Calculated properties

At the Boltzmann equation in r2SCAN+U level, Ac2CrO6 [C2/c] (temperature: 600) shows a mean width of the phonons, as a share of their frequency, at 600 K by the Boltzmann equation in r2SCAN+U of 10.17 %.
At the Boltzmann equation in r2SCAN+U level, V2SiO5 [Fddd] (temperature: 600) shows a mean width of the phonons, as a share of their frequency, at 600 K by the Boltzmann equation in r2SCAN+U of 3.16 % and a share of the lattice thermal conductivity that is tunnelling between modes at 600 K by the Boltzmann equation in r2SCAN+U of 17.72 %.